Simulation summary

Crystal; Space group; System; Functional; Remark; Result
Bi adsorbed on a freestanding phosphorene monolayer; -; -; HSE06; a charge is only barely stable; "highest stable charge 1 e; lowest stable charge -1 e"
zincblende AlAs; F-43m; P interstitial; HSE06; "a lower state may be missing; the guest may have taken a host atom's site; a further charge may be stable; this method missed its lab check"; highest stable charge 1 e
hexagonal MoSi2; -; Al interstitial; DD-RSH-CAM; "a further charge may be stable; a charge may not be stable; a lower state may be missing; the guest may have taken a host atom's site; this method missed its lab check"; highest stable charge 3 e
zinc-blende BP; F-43m; O on P's site; r2SCAN with HSE06 band edges; this method missed its lab check; highest stable charge 1 e
ZnInGaO4; R3m; Sn incorporated on the Zn sublattice; HSE06; a further charge may be stable; "highest stable charge 2 e; lowest stable charge 0.00 e"
tetragonal BaTiO3; -; Fe incorporated on the Ti sublattice; HSE06; "the perfect host is probably unstable at 0 K; a further charge may be stable; this method missed its lab check"; "highest stable charge 2 e; lowest stable charge -2 e"
Si2ON2; Cmc21; Cu incorporated on the Si sublattice; HSE06; this method missed its lab check; "highest stable charge 1 e; lowest stable charge -3 e"
rutile (TiO2); -; S incorporated on the O sublattice; r2SCAN with HSE06 band edges; "a further charge may be stable; a charge may not be stable"; "highest stable charge 6 e; lowest stable charge 0.00 e"
rutile SnO2; -; F interstitial; HSE06; "a lower state may be missing; the guest may have taken a host atom's site; a further charge may be stable; this method missed its lab check"; highest stable charge 1 e
GeSi3; P-4m2; N interstitial, an ordered alloy; r2SCAN with HSE06 band edges; "a lower state may be missing; this method missed its lab check"; "highest stable charge 1 e; lowest stable charge -1 e"
rocksalt MgO; -; Y incorporated on the Mg sublattice; r2SCAN with HSE06 band edges; "a further charge may be stable; this method missed its lab check"; "highest stable charge 1 e; lowest stable charge 0.00 e"
4H-SiC; P63mc; Mg interstitial; DD-RSH-CAM; "a further charge may be stable; a lower state may be missing; this method missed its lab check"; "highest stable charge 2 e; lowest stable charge 0.00 e"